4H polytype of SiC (P6₃mc) with vanadium substituted for 2.78% of its carbon atoms (1.3×10²¹ dopants per cm³), neutral dopants in a periodic supercell, hexagonal site with 4 Si neighbours, lattice fixed at the undoped host's r2SCAN values, site symmetry m, without spin-orbit coupling by DFT (r2SCAN) (remark: not checked against measurements; another form is close in energy, and other methods may prefer it) → net magnetic moment per dopant 1 μB, local spin moment m_V 0.80 μB, local magnetic moment on the neighbors of V -0.02 μB
heavily nitrogen-doped 4H-SiC (P6_3mc) with 0.781% silicon-site substitution (3.8×10²⁰ cm⁻³), periodic neutral impurity centers of C1h symmetry, pseudo-cubic site with a first shell of 4 C, pristine r2SCAN lattice vectors, non-SOC calculation by TASK on r2SCAN geometries (remark: not checked against measurements; another form is close in energy, and other methods may prefer it) → net magnetic moment per dopant 1 μB, local spin moment m_N 0.26 μB, local magnetic moment on the neighbors of N 0.27 μB
c-BN:C (F-43m) with C_B on 1.56% of B sites, 1.3×10²¹ cm⁻³, periodic dopant array, charge state q = 0, cell fixed to the undoped r2SCAN lattice, local symmetry 3m, no SOC by LAK on r2SCAN geometries (remark: not checked against measurements) → net magnetic moment per dopant 1 μB, local spin moment m_C 0.46 μB, local magnetic moment on the neighbors of C 0.13 μB